Calculated properties

Compound & Symmetry & Theory & Result \\
\hline
SrVAsO6 & P-31c & DFT-r2SCAN & average QTAIM charge of Sr 1.72 e; average QTAIM charge of V 2.38 e; average QTAIM charge of As 2.88 e; average QTAIM charge of O -1.16 e \\
K2Na2NpS4 & C2/m & r2SCAN+rVV10 & average QTAIM charge of K 0.81 e; average QTAIM charge of Na 0.83 e; average QTAIM charge of Np 2.07 e; average QTAIM charge of S -1.34 e \\
C18H14Br4N2O6 & P-1 & r2SCAN+rVV10 & average QTAIM charge of C 0.31 e; average QTAIM charge of H 0.34 e; average QTAIM charge of O -1.26 e; average QTAIM charge of N -1.38 e; average QTAIM charge of Br -0.01 e \\
TlTaO3 & P-31c & r2SCAN+rVV10 & average QTAIM charge of Tl 0.79 e; average QTAIM charge of Ta 3.00 e; average QTAIM charge of O -1.26 e \\
Sm5Si3C & P6_3/mcm & DFT-r2SCAN & average QTAIM charge of Sm 1.48 e; average QTAIM charge of Si -1.83 e; average QTAIM charge of C -1.94 e \\
Pt2GaCrO8 & Cmmm & DFT-r2SCAN & average QTAIM charge of Pt 1.82 e; average QTAIM charge of Ga 2.05 e; average QTAIM charge of Cr 2.09 e; average QTAIM charge of O -0.97 e \\
K2Zn(SeO3)2 & R-3m & DFT-r2SCAN & average QTAIM charge of K 0.87 e; average QTAIM charge of Zn 1.40 e; average QTAIM charge of Se 1.98 e; average QTAIM charge of O -1.18 e \\
Ca2Te3O8 & C2/c & DFT-r2SCAN & average QTAIM charge of Ca 1.63 e; average QTAIM charge of Te 2.34 e; average QTAIM charge of O -1.29 e \\